DFT results

Task: estimate the PBE result for monoclinic MgZn3Sn2Si2N8 (space group C2, No. 5).
Answer: shortest center-to-vertex distance in the Sn coordination polyhedron 2.073 Å and maximum first-shell Sn–neighbour separation r_max 2.083 Å